Within r2SCAN with HSE06 band edges, the point defect Al$_{Si}$ in Ca$_4$MgSi$_2$N$_6$ in Fddd (remark: further charges may be stable) is found to have an acceptor level (0/−1) above E$_v$ of 0.56 eV and an acceptor level (0/−1) below E$_c$ of 3.09 eV.
The point defect V$_{B}$ in LuBi(BO$_3$)$_2$ in R$\bar{3}$ was studied in r2SCAN with HSE06 band edges, where its acceptor level (0/−1) above E$_v$ equals 1.47 eV, its acceptor level (0/−1) below E$_c$ equals 3.77 eV, its transition level (−1/−3) above E$_v$ equals 1.80 eV and its transition level (−1/−3) below E$_c$ equals 3.45 eV.
The point defect Co$_{W}$ in Aurivillius-phase Bi$_2$W$_2$O$_9$ in Pbcn was studied in r2SCAN with HSE06 band edges (remark: further charges may be stable), where its double donor level (+2/+1) above E$_v$ equals 1.05 eV, its double donor level (+2/+1) below E$_c$ equals 2.51 eV, its transition level (+1/−2) above E$_v$ equals 1.17 eV, its transition level (+1/−2) below E$_c$ equals 2.40 eV, its triple acceptor level (−2/−3) above E$_v$ equals 1.62 eV and its triple acceptor level (−2/−3) below E$_c$ equals 1.94 eV.
O on N's site in BaSi6ON8 in Imm2 (site 4c at 0.23 0 0.44) was studied in hybrid DFT (HSE06), where its transition level (+1/−1) above E$_v$ equals 4.68 eV and its transition level (+1/−1) below E$_c$ equals 0.94 eV.
The point defect V$_{P}$ in CdInPSe in R3m was studied in DD-RSH-CAM (remark: further charges may be stable), where its transition level (+3/+1) above E$_v$ equals 0.63 eV, its transition level (+3/+1) below E$_c$ equals 0.93 eV, its transition level (+1/−1) above E$_v$ equals 1.21 eV and its transition level (+1/−1) below E$_c$ equals 0.35 eV.
The point defect H$_{i}$ in Al$_3$O$_3$N in R$\bar{3}$m was studied in DD-RSH-CAM, where its transition level (+1/−1) above E$_v$ equals 4.50 eV and its transition level (+1/−1) below E$_c$ equals 2.81 eV.
Dy vacancy in Dy2ZnS4 in Pnma (site 4c at 0.23 0.25 0.49) was studied in hybrid DFT (HSE06) (remark: 4f levels left out), where its transition level (+1/−3) above E$_v$ equals 1.32 eV and its transition level (+1/−3) below E$_c$ equals 2.00 eV.
The point defect N$_{O}$ in InGaO$_3$ in R$\bar{3}$ was studied in r2SCAN with HSE06 band edges (remark: further charges may be stable), where its triple donor level (+3/+2) above E$_v$ equals 0.97 eV, its triple donor level (+3/+2) below E$_c$ equals 2.45 eV, its transition level (+2/0) above E$_v$ equals 1.45 eV, its transition level (+2/0) below E$_c$ equals 1.97 eV, its acceptor level (0/−1) above E$_v$ equals 2.25 eV and its acceptor level (0/−1) below E$_c$ equals 1.16 eV.
Within hybrid DFT (HSE06), the (H$_{i}$ + H$_{i}$) complex in monoclinic ZrO$_2$ in P2$_1$/c is found to have a transition level (+2/0) above E$_v$ of 3.50 eV, a transition level (+2/0) below E$_c$ of 1.71 eV, a transition level (0/−2) above E$_v$ of 4.48 eV and a transition level (0/−2) below E$_c$ of 0.73 eV.
Within r2SCAN with HSE06 band edges, the point defect F$_{O}$ in GaVO$_4$ in C2/m (site 4i at 0.37 0 0.3) (remark: further charges may be stable) is found to have a donor level (+1/0) above E$_v$ of 2.92 eV and a donor level (+1/0) below E$_c$ of 0.79 eV.
Within r2SCAN with HSE06 band edges, a lithium-on-zinc substitution (Li_Zn) in kesterite-type Ag2ZnGeS4 is found to have an acceptor level (0/−1) above E$_v$ of 0.09 eV and an acceptor level (0/−1) below E$_c$ of 2.07 eV.
Within hybrid DFT (HSE06), the point defect Fe$_{Ga}$ in monoclinic Ga$_2$O$_3$ is found to have a donor level (+1/0) above E$_v$ of 0.64 eV, a donor level (+1/0) below E$_c$ of 3.54 eV, an acceptor level (0/−1) above E$_v$ of 3.79 eV and an acceptor level (0/−1) below E$_c$ of 0.39 eV. In the lab, Ga2O3 (β, C2/m) shows a defect level below the conduction band of 0.8 eV (for Fe, deep acceptor, mainly on octahedral Ga(II) site).
The point defect Mg$_{Al}$ in κ-Al$_2$O$_3$ (site 4a at 0.18 0.66 0.01) was studied in r2SCAN with HSE06 band edges (remark: further charges may be stable), where its acceptor level (0/−1) above E$_v$ equals 1.95 eV and its acceptor level (0/−1) below E$_c$ equals 5.05 eV. Measurements on Al2O3 (sapphire, R-3c) find a defect level above the valence band of 0.7 eV (single crystal, for Mg, 220 to 300 K, acceptor, thermal energy to free trapped hole, compensated crystals after UV excitation, thermal recombination kinetics).
Cr on Bi's site in Sr2Bi2O7 in Imma (site 4b at 0 0 0.5) was studied in hybrid DFT (HSE06) (remark: further charges may be stable), where its donor level (+1/0) above E$_v$ equals 0.84 eV and its donor level (+1/0) below E$_c$ equals 0.83 eV.
Within r2SCAN with HSE06 band edges, the point defect In$_{N}$ in wurtzite InN in P6$_3$mc (remark: further charges may be stable) is found to have a transition level (+4/+3) above E$_v$ of 0.60 eV, a transition level (+4/+3) below E$_c$ of 0.07 eV, a triple donor level (+3/+2) above E$_v$ of 0.63 eV, a triple donor level (+3/+2) below E$_c$ of 0.04 eV, a double donor level (+2/+1) above E$_v$ of 0.66 eV and a double donor level (+2/+1) below E$_c$ of 0.02 eV.
Cr on Cu's site in Cu2BeSiS4 in I-42m was studied in DD-RSH-CAM, where its donor level (+1/0) above E$_v$ equals 1.51 eV, its donor level (+1/0) below E$_c$ equals 1.78 eV, its transition level (0/−2) above E$_v$ equals 3.01 eV and its transition level (0/−2) below E$_c$ equals 0.28 eV.
The point defect Mg$_{In}$ in ordered In$_{0.125}$Al$_{0.875}$N in Cm was studied in hybrid DFT (HSE06) (remark: further charges may be stable), where its acceptor level (0/−1) above E$_v$ equals 0.63 eV and its acceptor level (0/−1) below E$_c$ equals 3.92 eV.
Within PBE0, the (Al$_{Hf}$ + W$_{Hf}$) complex in ordered Hf$_{0.5}$Zr$_{0.5}$O$_2$ in Pc (an ordered alloy) is found to have a double donor level (+2/+1) above E$_v$ of 1.14 eV, a donor level (+1/0) above E$_v$ of 3.73 eV, an acceptor level (0/−1) above E$_v$ of 4.24 eV and a double acceptor level (−1/−2) above E$_v$ of 5.09 eV.
The point defect H$_{i}$ in ordered ZnSe$_{0.5}$S$_{0.5}$ in P3m1 was studied in r2SCAN with HSE06 band edges, where its transition level (+1/−1) above E$_v$ equals 1.65 eV and its transition level (+1/−1) below E$_c$ equals 1.01 eV.
The point defect Sc$_{Mg}$ in magnesite (MgCO$_3$) was studied in hybrid DFT (HSE06), where its donor level (+1/0) above E$_v$ equals 5.72 eV, its donor level (+1/0) below E$_c$ equals 1.44 eV, its acceptor level (0/−1) above E$_v$ equals 5.92 eV, its acceptor level (0/−1) below E$_c$ equals 1.24 eV, its double acceptor level (−1/−2) above E$_v$ equals 7.03 eV and its double acceptor level (−1/−2) below E$_c$ equals 0.13 eV.
La on Hg's site in HgIn4P4S in R3m was studied in hybrid DFT (HSE06), where its donor level (+1/0) above E$_v$ equals 1.17 eV and its donor level (+1/0) below E$_c$ equals 0.00 eV.
W vacancy in Zn3WN4 in Pmn21 was studied in r2SCAN with HSE06 band edges (remark: further charges may be stable), where its transition level (+4/+2) above E$_v$ equals 0.41 eV, its transition level (+4/+2) below E$_c$ equals 3.43 eV, its transition level (+2/0) above E$_v$ equals 1.73 eV, its transition level (+2/0) below E$_c$ equals 2.12 eV, its acceptor level (0/−1) above E$_v$ equals 2.65 eV and its acceptor level (0/−1) below E$_c$ equals 1.19 eV.
Within DFT (r2SCAN), the (Si$_{Ga}$ + V$_{O}$) complex in InGaZnO$_4$ in P2/m (an ordered alloy) is found to have a transition level (+3/+1) above E$_v$ of 1.20 eV.
Interstitial Se in CdZn3Se4 in P-4m2 was studied in hybrid DFT (HSE06), where its donor level (+1/0) above E$_v$ equals 0.23 eV and its donor level (+1/0) below E$_c$ equals 1.87 eV.
Within hybrid DFT (HSE06), the point defect O$_{N}$ in C$_{28}$H$_{16}$Cu$_2$FeN$_{12}$ in P$\bar{1}$ (site 2i at 0.2 0.79 0.02) is found to have a donor level (+1/0) above E$_v$ of 1.91 eV and a donor level (+1/0) below E$_c$ of 0.81 eV.
The point defect V$_{O}$ in ordered Hf$_{0.75}$Ti$_{0.25}$O$_2$ in P$\bar{1}$ (site 2i at 0.43 0.66 0.92) was studied in DD-RSH-CAM (remark: further charges may be stable), where its double donor level (+2/+1) above E$_v$ equals 4.69 eV, its double donor level (+2/+1) below E$_c$ equals 1.22 eV, its donor level (+1/0) above E$_v$ equals 4.86 eV and its donor level (+1/0) below E$_c$ equals 1.06 eV.
Within hybrid DFT (HSE06), the point defect Pm$_{Ca}$ in CaIn$_2$O$_4$ in Fd$\bar{3}$m (remark: further charges may be stable; 4f levels left out) is found to have a donor level (+1/0) above E$_v$ of 3.51 eV and a donor level (+1/0) below E$_c$ of 0.05 eV.
Dy on Ac's site in AcCl3 in P63/m was studied in r2SCAN+rVV10 with HSE06 band edges (remark: 4f levels left out), where its donor level (+1/0) above E$_v$ equals 1.05 eV, its donor level (+1/0) below E$_c$ equals 5.32 eV, its acceptor level (0/−1) above E$_v$ equals 6.23 eV and its acceptor level (0/−1) below E$_c$ equals 0.14 eV.
The point defect Bi$_{Pb}$ in orthorhombic PbZrO$_3$ (site 4h at 0.19 0.12 0.5) was studied in r2SCAN with HSE06 band edges, where its donor level (+1/0) above E$_v$ equals 3.25 eV, its donor level (+1/0) below E$_c$ equals 0.61 eV, its acceptor level (0/−1) above E$_v$ equals 3.28 eV, its acceptor level (0/−1) below E$_c$ equals 0.58 eV, its transition level (−1/−3) above E$_v$ equals 3.34 eV and its transition level (−1/−3) below E$_c$ equals 0.52 eV.
Within DFT (r2SCAN), the (Ga$_{Si}$ + Fe$_{i}$) complex in diamond cubic Si in Fd$\bar{3}$m (remark: at or just beyond a band edge in HSE06) is found to have an acceptor level (0/−1) above E$_v$ of 0.62 eV.
A vanadium substitutional on magnesium in Cu$_2$MgSiSe$_2$S$_2$ in Fmm2 was studied in r2SCAN with HSE06 band edges (remark: further charges may be stable), where its donor level (+1/0) above E$_v$ equals 0.64 eV, its donor level (+1/0) below E$_c$ equals 1.77 eV, its acceptor level (0/−1) above E$_v$ equals 2.39 eV and its acceptor level (0/−1) below E$_c$ equals 0.01 eV.
The point defect F$_{Br}$ in Ta$_3$SBr$_7$ in Cm (site 4b at 0.18 0.25 0.27) was studied in DD-RSH-CAM, where its donor level (+1/0) above E$_v$ equals 0.40 eV and its donor level (+1/0) below E$_c$ equals 1.63 eV.